Computed values

r²SCAN+U predicts that Ba₂GaF₇ (C2/c) (spin polarization neglected) has a volume of 15.8 Å³ per atom.
HSE06+D3 gives C₂₈H₂O₂N₂₈S₁₂ (P1̄) a computed band gap of 0.00 eV.
HSE06 predicts that Li₆MnO₄ (P4₂/nmc) has a computed band gap of 4.14 eV.
r²SCAN+U+rVV10 gives FeNbO₂F₄ (P1) a density of 4.06 g/cm³ and an energy above competing phases of 38 meV/atom.